Calculated properties

N12 predicts that a (110) slab of NbSnTi2 (space group Ama2, No. 40) (10.7 Å thick) has a work function φ of 3.55 eV.

GGA-PBEsol gives Cu substituting for Rh (site 2 of 2) in NbRh (space group P2/m) (1 in 12) a mean density of states in a window of roughly ±0.4 eV centred on EF of 0.918 states/eV per atom.